Simulation summary

Cd2Sn2P3As in C2 by HSE06 → calculated band gap 0.94 eV
TiCuGa intermetallic in P-62m by r2SCAN → volume 14.4 Å³/atom
palladium nickel fluoride (PdNiF2) in R-3m, (11-20) surface, thickness t = 4.3 Å by BLYP → calculated band gap 0.00 eV
alumina in P21/c, (001) surface, thickness t = 10.1 Å by HSE06 → ionization potential 8.58 eV